| Formula | Space group | Case | Functional | Barrier to splitting gaseous H2 by a learned potential, which relaxed the structures [eV] | Barrier to splitting adsorbed H2 by a learned potential, which relaxed the structures [eV] |
|---|---|---|---|---|---|
| TiP (titanium phosphide) | #194 | (10-10) surface plane | PET-MAD (on structures that it relaxed, not DFT) | 0.53 | 0.67 |
| lanthanum iridium aluminum silicide LaIrAl4Si2 | #123 | (001) surface plane | PET-MAD (on structures that it relaxed, not DFT) | 0.32 | 0.43 |
| technetium nickel germanide TcNi3Ge4 | #6 | (011) surface plane | PET-MAD (on structures that it relaxed, not DFT) | 0.00 | 0.02 |
| Zr-Ag-Au compound ZrAgAu | #107 | (110) surface plane | PET-MAD (on structures that it relaxed, not DFT) | 0.03 | 0.44 |